Simulation summary

Task: estimate the HSE result for a tetragonal gold thallium sulfide AuTlS2(100) slab (space group P4/mbm, tetragonal) (11.1 Å slab).
Answer: electron affinity 4.77 eV

Q: What does HISS give for the (10-11) surface of AlB2 (space group P6/mmm) (18.3 Å film) (remark: doubtful: it includes the strain energy of another functional's geometry)?
A: The surface energy is 1.64 J/m2.